Calculated properties

Oxygen atoms inserted at random interstitial positions in Al$_3$Ni$_2$ [P-3m1] (6.0 per 100 lattice sites, begun near sites of Ni, with those atoms pushed between the sites instead) was studied in PBEsol (remark: not fully relaxed), where its ΔE per interstitial, started instead from the MLIP-selected site equals 0.90 eV and its ΔE/interstitial, DFT-search starting site minus original starting site equals 0.68 eV. Carbon atoms inserted at random interstitial positions in AlNi [Pm-3m] (6.1 per 100 lattice sites, begun on the site that a learned potential chose) was studied in PBEsol (remark: the interstitials may not be on their most stable site; many interstitials left their starting site), where its ΔE/interstitial, DFT-search starting site minus original starting site equals -0.02 eV. Within LDA on PBEsol geometries, carbon atoms inserted at random interstitial positions in CoSi$_2$ [Fm-3m] (12.1 per 100 lattice sites, begun on the site that a learned potential chose) (remark: the interstitials may not be on their most stable site; the lattice partly rebuilt itself on relaxing; a cell changed shape, which a film might not allow; not fully relaxed) is found to have a per-interstitial energy change on starting instead near Co sites, with the Co atoms moved between the sites of 0.11 eV and a ΔE/interstitial, DFT-search starting site minus original starting site of -0.21 eV.